Computed values

* Ba2CuAu3P8 [C2]: PBEsol+U (remark: doubtful: it includes the strain energy of another functional's geometry) E_mix (ref. BaAu2P4 and BaCu2P4, both Fddd) 0.874 meV atom⁻¹